Simulation summary

[DD-PBE0 on HSE06 geometries] beta-Ga2O3 (C2/m), Re on Ga's site, charge +2, spin 1, on the Ga site with 6 O at a mean 2.00 Å, about C1 symmetry, nucleus: Re with 6 O at 1.88 to 2.05 Å, part of the defect and with the most spin: net spin on the atom (in its Voronoi cell) = 1.510 electrons